GaAlInAs2Sb (Cm)
functional: LDA
atomic volume: 26.0 Å^3/atom

Zn2NaKSb2 (P-3m1)
functional: PBEsol
atomic volume: 27.7 Å^3/atom

Pd2Ti (I4/mmm), uniaxial strain ε = +3% along [100]
functional: vdW-DF2
atomic volume: 16.8 Å^3/atom

Mg4GeSe2S3 (Cm)
functional: PET-OMAD-S (machine-learned potential)
atomic volume: 18.9 Å^3/atom